Computed values

r2SCAN+U run on Ce₄CIBr₄ in C2/m finished: calculated band gap = 0.0 eV
r2SCAN+rVV10 run on As₅Se₈ in F4̄3m finished: calculated band gap = 0.0 eV
HSE run on RaGd₂PdO₅ in P4/mbm finished: calculated band gap = 3.9 eV
HSE run on Cs₄AgI₃ in Cmmm finished: calculated band gap = 2.7 eV
HSE run on ordered SnSe₀.₅S₀.₅ in R3̄m finished: calculated band gap = 0.0 eV
HSE run on CrMn₂SbN in P4/mmm finished: calculated band gap = 0.0 eV
r²SCAN run on LaAg₅ in P6/mmm finished: calculated band gap = 0.0 eV
HSE run on RbCeZnSe₃ in Cmcm finished: calculated band gap = 3.0 eV
HSE run on Ba₂MnScSe₅ in Cmc2₁ finished: calculated band gap = 0.0 eV
HSE run on TiAs2O7 in P21/c finished: calculated band gap = 4.8 eV
HSE run on Cs₃Tm₃PaS₈ in R3̄m (remark: 4f levels left out) finished: calculated band gap = 1.7 eV
r2SCAN+rVV10 run on Sr₄PS₂Cl in I4/mmm finished: calculated band gap = 1.5 eV
r²SCAN run on Ag₈In₂Al in C2/m finished: calculated band gap = 0.0 eV
r²SCAN run on Rb₂Y₂BiO₆ in C2/m finished: calculated band gap = 0.3 eV
r²SCAN run on Pt₃AuB in C2/m finished: calculated band gap = 0.0 eV
HSE run on Na₂MgUS₄ in P2/m finished: calculated band gap = 2.4 eV